Calculated properties

wurtzite GaN (space group P63mc), interstitial F, net spin 1 μB at charge 0 and 0 μB at charge -1 | DD-r²SCAN (remark: one charge is never the lowest (negative U); from an extrapolated curve; such barriers missed their lab check, and real ones can be far lower) | activation barrier for capture of an electron at charge 0, Marcus model: 0.15 eV | classical hole capture barrier at charge -1 from the configuration coordinate diagram: 0.08 eV | Marcus-theory energy barrier to hole capture, initial charge -1: 0.08 eV
diamond cubic silicon (space group Fd-3m), Ga–C complex (Ga_Si–C_i), net spin moment: 0 μB for charge +1, 1 μB for charge 0, metastable defect configuration for charge 0 | DD-r²SCAN (remark: it has rearranged away from the named sites; other motions may carry the capture; one vibration describes it poorly; from an extrapolated curve; such barriers missed their lab check, and real ones can be far lower) | Marcus-theory energy barrier to hole capture, initial charge 0: 0.09 eV